r2SCAN gives neutral O in an interstitial position in VMo$_5$Ge$_2$ [P-4m2, #115] (32-site supercell) a density of states within about 0.4 eV of the Fermi level of 0.499 states/eV per atom. vdW-DF3-opt2 predicts that a neutral Nb vacancy (site 4 of 7) in ordered Ta$_{0.0625}$Nb$_{0.9375}$ [Cmmm, #65] (32-site supercell) has a density of states within about 0.4 eV of the Fermi level of 1.372 states/eV per atom. r2SCAN gives Sn substituting for Ga in BaGa [I4/mmm] (25% Sn) (remark: doubtful: the cells may differ in a second way, such as a distortion that only some of them made, so their differences needn't come from the stated change) a density of states within about 0.4 eV of the Fermi level of 0.601 states/eV per atom. r2SCAN predicts that a neutral Mg vacancy (site 2 of 2) in Mg$_3$La$_4$ [Cmmm, #65] (28-site supercell) has a density of states within about 0.4 eV of the Fermi level of 1.336 states/eV per atom. LDA gives A15 V$_3$Al a density of states within about 0.4 eV of the Fermi level of 1.500 states/eV per atom and a largest spin moment on one atom of 0.000 μB. r2SCAN+SOC gives Bi substituting for Sn (site 3 of 5) in Si6GeSn5 [Cm] (1 in 15) a density of states within about 0.4 eV of the Fermi level of 0.155 states/eV per atom. BLYP predicts that TiTa$_4$Mo [P-1, #2] has a density of states within about 0.4 eV of the Fermi level of 1.185 states/eV per atom. PBEsol gives LiBa$_2$Fe$_2$N$_3$ [C2/c, #15] a density of states within about 0.4 eV of the Fermi level of 0.476 states/eV per atom and a largest spin moment on one atom of 1.595 μB. r2SCAN+rVV10 predicts that a neutral Ar interstitial in Cr2GaSe4 [Fd-3m] (28-atom cell) has a density of states within about 0.4 eV of the Fermi level of 0.227 states/eV per atom, a spin polarisation near the Fermi level of 66.49 %, a net spin moment of the cell of 25.4 μB and a largest spin moment on one atom of 3.270 μB. HSE06 predicts that Ba$_2$AuIn$_3$Al$_4$ [P-4m2, #115] has a density of states within about 0.4 eV of the Fermi level of 0.286 states/eV per atom. r2SCAN predicts that AgTeF6 [Fm-3m] has a density of states within about 0.4 eV of the Fermi level of 0.171 states/eV per atom. HSE06 predicts that As-site Ga in ordered Sc$_5$Sb$_{1.5}$As$_{1.5}$ [P-62m, #189] (on 1 of 6 sublattice sites) has a density of states within about 0.4 eV of the Fermi level of 0.575 states/eV per atom. PBEsol predicts that YScZnIn [F-43m, #216] has a density of states within about 0.4 eV of the Fermi level of 0.713 states/eV per atom. PBEsol gives Sr$_2$Pt$_4$Ga$_3$Sn [P-4m2, #115] a density of states within about 0.4 eV of the Fermi level of 0.482 states/eV per atom. HSE06 gives a neutral Ga-on-Rh antisite (6-fold site) in Rh5GaS8 [F222] (28-atom cell) a density of states within about 0.4 eV of the Fermi level of 0.163 states/eV per atom. TM predicts that TiNbTe [P4/nmm, #129] has a density of states within about 0.4 eV of the Fermi level of 0.750 states/eV per atom.